Simulation summary

At the DFT (LDA) level, dhcp Al (started as P63/mmc) shows a bulk modulus K of 83 GPa. As measured, Al (fcc, Fm-3m) has a bulk modulus of 72.2 GPa (298 K).
At the DFT-PBEsol level, VMoN2 (space group No. 164) (+3% biaxial strain in the (0001) plane) shows a calculated bandgap of 0.00 eV.
According to DFT-PBEsol, Ga4O4TeSe (space group No. 65) (remark: doubtful) has an electronic density of states near the Fermi level (within about 0.2 eV) of 0.238 states/eV per atom.
According to DFT-PBEsol, CoRu (space group P63/mmc) has a calculated bandgap of 0.00 eV.